Computed values

A F_i center in c-indium oxide (charge state 0, total spin 1/2, approximate point group C1) was studied in DD-PBE0 on HSE06 geometries, where its total spin population on the F atoms equals 0.07 electrons, its total spin population on the In atoms equals -0.02 electrons and its total spin population on the O atoms equals 0.94 electrons.
A vacancy of Ga next to interstitial F in wurtzite GaN [P63mc] (charge +1, spin 3/2, about C3v symmetry) was studied in DD-PBE0 on HSE06 geometries (remark: a state with opposed spins is lower; the ground state is unsure), where its total spin population on the F atoms equals 0.07 electrons, its total spin population on the Ga atoms equals -0.01 electrons and its total spin population on the N atoms equals 2.94 electrons.
F on O's site next to a vacancy of Si in alpha-quartz SiO2 [P3221] (charge 0, spin 1/2, about C1 symmetry) was studied in r²SCAN on HSE06 geometries, where its total spin population on the F atoms equals 0.00 electrons, its total spin population on the O atoms equals 1.01 electrons and its total spin population on the Si atoms equals -0.01 electrons.
The Sn_Si–F_i pair in diamond cubic silicon (q = 0, S = 1/2, approximate Cs symmetry) was studied in HSE06 (remark: this charge is never the stable one; probably depends on the cell's size), where its total spin population on the F atoms equals 0.02 electrons, its total spin population on the Si atoms equals 0.81 electrons and its total spin population on the Sn atoms equals 0.17 electrons.